Simulation summary

When rhombohedral AlGa₂Ni₄Sc (space group R3̄m) is calculated with r²SCAN, the computed band gap is 0.00 eV. We ran r2SCAN+U on rhombohedral MgMn₂B₂O₆ (space group R3) and found that its computed band gap is 3.46 eV. When rhombohedral Li₂NaSbBr₆ (space group R3) is calculated with HSE, the computed band gap is 3.75 eV. When monoclinic Li₄SeO₅ (space group C2/c) is calculated with HSE, the computed band gap is 4.81 eV. We ran HSE on CdSeF6 (space group R-3) and found that its computed band gap is 4.82 eV. When triclinic C₃₀H₂₄CdN₄O₈ (space group P1̄) is calculated with r2SCAN+rVV10, the computed band gap is 2.62 eV. When monoclinic HfNa₅As₃ (space group P2₁/c) is calculated with HSE, the computed band gap is 1.57 eV. We ran r²SCAN on cubic GaNb₆Sb (space group Pm3̄) and found that its computed band gap is 0.00 eV. We ran r²SCAN on SrCuZnGa (space group R3m) and found that its computed band gap is 0.00 eV. We ran HSE on monoclinic Sr₂Zn₃P₂O₁₄Te₂ (space group P2₁/c) and found that its computed band gap is 5.37 eV. When Zr2SeS3 (space group C2/m) is calculated with HSE, the computed band gap is 1.34 eV. We ran r²SCAN on monoclinic Cu₅Ni₆Mn (space group P2/m) and found that its computed band gap is 0.00 eV.